Compound & System & Theory & Remark & Average QTAIM atomic charge of Ca [e] & Average QTAIM atomic charge of Zr [e] & Average QTAIM atomic charge of O [e] \\
\hline
polar Pca2₁ phase of ZrO$_{2}$ with 6.25 cat.% Ca and compensating vacancies on 3.12% of O sites & in-plane cell vectors of the polar phase's (001) plane scaled by 0% biaxial strain, own orientation of lowest energy, one special quasi-random Zr$_{30}$Ca$_{2}$O$_{62}$ cell & r2SCAN+rVV10 & the best-oriented polar phase is strongly distorted & 1.60 & 2.69 & -1.35 \\